Q: What does GGA-PBEsol give for a neutral oxygen self-interstitial in Sr$_{4}$TiCoO$_{8}$ (Cmmm) (28-atom cell)?
A: The density of states within about 0.4 eV of the Fermi energy is 0.331 states/eV per atom, the spin polarisation near the Fermi level is -60.31 % and the largest local magnetic moment (spin contribution) is 0.695 μB.

Task: estimate the optB88-vdW result for neutral interstitial hydrogen in Ti$_{2}$TaB$_{6}$ (P$\bar{3}$1m) (27-atom cell).
Answer: density of states within about 0.4 eV of the Fermi energy 0.237 states/eV per atom